{"formula": "K2V4O9 (potassium vanadium oxide)", "sg": "P-1", "xc": "r2SCAN+U", "formation energy [eV/atom]": -2.5}
{"formula": "Li2CdSiS4", "sg": "Pna21", "xc": "HSEsol", "computed least direct gap [eV]": 4.13, "density [g/cm³]": 2.88, "energy above competing phases [meV/atom]": -31, "experiment": "Li2CdSiS4 (orthorhombic, Pmn21): band gap = 3.76 eV, density = 2.88 g/cm³ (X-ray density)"}